{"compound": "Cu2PtNiAl4", "space_group": "Imma", "method": "HSE06", "remark": "doubtful: it includes the strain energy of another functional's geometry", "formation energy [eV per atom]": -0.6}
{"compound": "AlIn₂NSb₂", "space_group": "F222, orthorhombic", "method": "r2SCAN", "remark": "doubtful: it includes the strain energy of another functional's geometry", "formation energy [eV per atom]": 0.3}
{"compound": "NbW2S3Se3", "space_group": "P3m1", "method": "r2SCAN", "remark": "doubtful: it includes the strain energy of another functional's geometry", "formation energy [eV per atom]": -0.8}
{"compound": "Ag₂MgSeSiTe₃", "space_group": "Cm, monoclinic", "method": "PBEsol", "formation energy [eV per atom]": -0.3}
{"compound": "hafnium oxide Hf₂O", "space_group": "P3̄m1, trigonal", "method": "RPA@r²SCAN", "formation energy [eV per atom]": -1.8}
{"compound": "As₂CaO₈Ti", "space_group": "P3̄, trigonal", "method": "optB86b-vdW", "formation energy [eV per atom]": -2.1}
{"compound": "intermetallic In₄MnPd₅", "space_group": "P4/mmm, tetragonal", "method": "MS-B86bl", "remark": "not the ground state; doubtful: it includes the strain energy of another functional's geometry", "formation energy [eV per atom]": -0.5}
{"compound": "intermetallic Co₅Pd₃", "space_group": "R3m, rhombohedral", "method": "PET-OMat-S (machine-learned potential)", "formation energy [eV per atom]": 0.1}
{"compound": "intermetallic Nb₆FeAl₂", "space_group": "P6̄2m, hexagonal", "method": "PET-OMat-S (machine-learned potential)", "formation energy [eV per atom]": -0.2}
{"compound": "Ge₃Nb₂Si₃Zr", "space_group": "C2, monoclinic", "method": "rev-vdW-DF2", "remark": "doubtful: it includes the strain energy of another functional's geometry", "formation energy [eV per atom]": -0.5}
{"compound": "AuBF5", "space_group": "P4/n", "method": "r²SCAN+D3(BJ)-ATM+SOC", "remark": "doubtful: it includes the strain energy of another functional's geometry", "formation energy [eV per atom]": -2.1}
{"compound": "mercury carbide Hg₂C", "space_group": "Fm3̄m, cubic", "method": "HSE06", "formation energy [eV per atom]": 1.7}
{"compound": "C₈H₈BrNTe₂", "space_group": "P2₁, monoclinic", "method": "rVV10", "formation energy [eV per atom]": 0.0}
{"compound": "AsGdHgO", "space_group": "P4/nmm, tetragonal", "method": "r2SCAN", "formation energy [eV per atom]": -1.7}
{"compound": "ordered TiIn₀.₈Ga₀.₂", "space_group": "P4/mmm, tetragonal", "method": "PBEsol", "formation energy [eV per atom]": -0.3}
{"compound": "CdTiN2", "space_group": "P3m1", "method": "PET-OMat-S (machine-learned potential)", "formation energy [eV per atom]": -0.6}
{"compound": "intermetallic LaHg₂Tl", "space_group": "Fm3̄m, cubic", "method": "PET-MAD-S 1.6 (machine-learned potential)", "formation energy [eV per atom]": -0.4}
{"compound": "Ta3Ag2", "space_group": "I4/mmm", "method": "MACE-MPA-0 (machine-learned potential)", "formation energy [eV per atom]": 0.2}
{"compound": "indium bismuth sulfide InBiS₂", "space_group": "C2/c, monoclinic", "method": "MACE-MPA-0 (machine-learned potential)", "formation energy [eV per atom]": -0.4}
{"compound": "intermetallic NbNiPd", "space_group": "Pmmn, orthorhombic", "method": "PET-OMat-S (machine-learned potential)", "formation energy [eV per atom]": -0.3}
{"compound": "Ga2Al3B3As8", "space_group": "P-6m2", "method": "rVV10", "remark": "doubtful: it includes the strain energy of another functional's geometry", "formation energy [eV per atom]": 0.4}
{"compound": "magnesium cadmium zinc sulfide Mg₂CdZnS₄", "space_group": "Cm, monoclinic", "method": "PBEsol", "formation energy [eV per atom]": -1.1}
{"compound": "intermetallic Y₄CuZn", "space_group": "P4/mmm, tetragonal", "method": "OFR2", "formation energy [eV per atom]": -0.2}
{"compound": "intermetallic AuCu₂Al", "space_group": "P2₁/m, monoclinic", "method": "r2SCAN", "formation energy [eV per atom]": -0.2}
{"compound": "As₂BIn", "space_group": "P3m1, trigonal", "method": "PET-OMat-S (machine-learned potential)", "formation energy [eV per atom]": 0.2}
{"compound": "Br₂CuH₄O₄Pb₂", "space_group": "P4mm, tetragonal", "method": "SevenNet-l3i5 (machine-learned potential)", "formation energy [eV per atom]": -1.0}
{"compound": "CdSSeZn", "space_group": "P6₃mc, hexagonal", "method": "PET-OMat-S (machine-learned potential)", "formation energy [eV per atom]": -0.7}
{"compound": "cobalt iron gallium silicide Co₈Fe₄GaSi₃", "space_group": "Pm3̄m, cubic", "method": "r2SCAN", "formation energy [eV per atom]": -0.4}
{"compound": "Ti3Ni3PtSb4", "space_group": "Cm", "method": "PBEsol", "formation energy [eV per atom]": -0.6}
{"compound": "intermetallic Ti₆PdSn", "space_group": "P3, trigonal", "method": "BEEF-vdW", "remark": "doubtful: it includes the strain energy of another functional's geometry", "formation energy [eV per atom]": -0.3}
{"compound": "intermetallic U₂Zr", "space_group": "P6/mmm, hexagonal", "method": "HSE06", "formation energy [eV per atom]": 0.1}
{"compound": "In5GaSe8", "space_group": "I-4", "method": "HSE06", "remark": "doubtful: it includes the strain energy of another functional's geometry", "formation energy [eV per atom]": -0.5}